{"formula": "RbIrF6", "sg": "R-3m", "xc": "DFT-r2SCAN", "calculated direct gap Eg^dir [eV]": 0.50, "bandgap calculated with spin–orbit coupling (SOC) [eV]": 0.46}
{"formula": "MnCoAlB2", "sg": "#38", "xc": "DFT-r2SCAN", "orbital-resolved DOS at EF for Mn 3d (eV⁻¹ per Mn atom)": 0.71, "orbital-resolved DOS at EF for Co 3d (eV⁻¹ per Co atom)": 1.05, "orbital-resolved DOS at EF for Al 3p (eV⁻¹ per Al atom)": 0.14, "orbital-resolved DOS at EF for B 2p (eV⁻¹ per B atom)": 0.14}